First-principles data

free-standing (001) slab of polar orthorhombic (Pca21) ZrO2 with 6 cation layers, polar c axis, 2 HF adsorbed on each surface per 27 Å² cell, surfaces labeled by the as-cut polarization | r2SCAN+rVV10 (remark: not checked against measurements; the film left that phase as it relaxed, and what it became depends on the search) | excess normal force per unit width per face along the 5.06 Å cell edge (positive in tension): -5.04 N/m | half the slab's total excess 2D stress perpendicular to the 5.06 Å lattice vector (tensile positive): -5.85 N/m | magnitude of the excess shear force per unit length per face along the 5.06 Å cell edge: 0.03 N/m